Calculated properties

formula & space group & case & functional & result \\
\hline
TaMoNiB2 & #44 & - & DFT-r2SCAN & density ρ 11.20 g/cm^3; decomposition energy ΔE_d (compound minus competing phases) -21 meV atom⁻¹; E_coh 6.78 eV/atom; density of states at the Fermi energy 0.39 per eV per atom \\
Ba2CuO3 & #71 & partner: Au(111) & a learned potential, on a structure that it relaxed and DFT didn't & W_ad on Au(111) (MLIP energies and geometry, not DFT-relaxed) 0.83 J/m^2 \\
Fm-3m LiF (100) grown on I4/mcm KN3 (001), lattice match 2 & - & - & r²SCAN+rVV10 & work of separation 0.213 J/m^2; shortest film–substrate distance 2.40 angstrom; dipole-induced potential shift at the interface 0.111 eV \\
Zn0.5625Hg0.4375Te/Hg0.375Cd0.625S0.25Te0.75 heterojunction on a (001) CdTe substrate & - & - & HSE06+SOC & conduction band offset E_c(second layer) − E_c(first layer) -0.293 eV; valence band offset E_v(first layer) − E_v(second layer) 0.184 eV; computed energy gap of the first layer 0.604 eV; computed energy gap of the second layer 0.495 eV \\
Fm-3m KCl (100) grown on F-43m TmNiSb (100) & - & - & r²SCAN+rVV10 & work of separation 0.714 J/m^2; shortest film–substrate distance 2.67 angstrom; dipole-induced potential shift at the interface -2.51 eV \\
Cu2Mg11S12 & P-3m1 & - & DFT-r2SCAN & density ρ 3.00 g/cm^3; decomposition energy ΔE_d (compound minus competing phases) 40 meV atom⁻¹; E_coh 3.94 eV/atom \\
Ta8Ge & R-3 & - & DFT-r2SCAN & magnetization M 0.00 μ_B/atom \\
SnS2/TeO2 bilayer & - & - & r²SCAN+rVV10 with HSE06 band edges & conduction band offset E_c(top layer) − E_c(bottom layer) -1.96 eV \\
P63mc MoN(10-11) on P63/mmc WB2(10-12) & - & - & r²SCAN+rVV10 & work of separation 3.87 J/m^2; shortest film–substrate distance 1.92 angstrom; work function of the film minus that of the substrate -0.917 eV \\
P-3m1 BaMg2As2 (0001) grown on P63/mmc GaSe (0001) & - & - & r²SCAN+rVV10 with HSE06 band edges & valence band offset E_v(film) − E_v(substrate) 1.44 eV; conduction band offset E_c(film) − E_c(substrate) 1.22 eV \\
Ga0.5In0.5P/Al0.5In0.5P heterojunction on a (001) GaAs substrate & - & - & HSE06+SOC & conduction band offset E_c(second layer) − E_c(first layer) -0.0130 eV; valence band offset E_v(first layer) − E_v(second layer) 0.259 eV; computed energy gap of the first layer 1.92 eV; computed energy gap of the second layer 2.16 eV \\
Fm-3m Ca (110) grown on Fm-3m Co2MnSi (110) & - & - & r²SCAN+rVV10 & work of separation 2.13 J/m^2; shortest film–substrate distance 2.81 angstrom; work function of the film minus that of the substrate -1.87 eV \\